DFT results

At the r2SCAN level, BaAg<sub>2</sub>Sn<sub>2</sub> (I4/mmm) shows a square root of the per-axis mean-square displacement (MSD) of Ba at 298 K of 0.114 Å, a square root of the per-axis mean-square displacement (MSD) of Ag at 298 K of 0.161 Å and a square root of the per-axis mean-square displacement (MSD) of Sn at 298 K of 0.140 Å.
At the r2SCAN level, SrSm<sub>2</sub>Al<sub>2</sub>O<sub>7</sub> (I4/mmm) shows a square root of the per-axis mean-square displacement (MSD) of Sr at 298 K of 0.070 Å, a square root of the per-axis mean-square displacement (MSD) of Sm at 298 K of 0.061 Å, a square root of the per-axis mean-square displacement (MSD) of Al at 298 K of 0.059 Å and a square root of the per-axis mean-square displacement (MSD) of O at 298 K of 0.076 Å.
According to r2SCAN, La2GeS5 (P21/c) has a square root of the per-axis mean-square displacement (MSD) of La at 298 K of 0.093 Å, a square root of the per-axis mean-square displacement (MSD) of Ge at 298 K of 0.090 Å and a square root of the per-axis mean-square displacement (MSD) of S at 298 K of 0.101 Å.
According to r2SCAN+U, UNa2F6 (#71) has a square root of the per-axis mean-square displacement (MSD) of Na at 298 K of 0.129 Å, a square root of the per-axis mean-square displacement (MSD) of U at 298 K of 0.082 Å and a square root of the per-axis mean-square displacement (MSD) of F at 298 K of 0.128 Å.